Computed values

According to DFT-PBE, As1 P1 Rb6(11-20) (No. 187) (t_film = 15.3 Å) has a surface energy of 0.18 J/m2.
According to MACE-MPA-0 (machine-learned potential), LiInAg6O4 (R-3m) has a shear modulus (Hill average) of 3.19 GPa, a Young's modulus (Hill average) of 9.39 GPa, an elastic constant C11 of 55.80 GPa, an elastic constant C12 of 50.02 GPa, an elastic constant C13 of 47.11 GPa and an elastic constant C33 of 54.22 GPa.
According to DFT-r2SCAN, C substituting for Se in HfSiSe (P4/nmm) (under -1% of biaxial strain in the (001) plane, 1 in 16) (remark: doubtful) has a substitution energy of 3.50 eV.
At the DFT-PBEsol level, Al2ScGaO6 (Cm) (remark: doubtful: it includes the strain energy of another functional's geometry) shows a formation energy of -2.82 eV/atom.